DFT results

| crystal | space group | system | functional | remark | metastable (7-/8-) transition level above the valence band [eV] | metastable (7-/8-) transition level below the conduction band [eV] |
|---|---|---|---|---|---|---|
| o-hafnium dioxide | Pca21, No. 29 | Ti substituting for Hf next to Al substituting for Hf | HSE06 | Al_Hf–Ti_Hf(-8) may not be converged; some electrons of Al_Hf–Ti_Hf(-8) may be the host's own | 5.51 | 0.58 |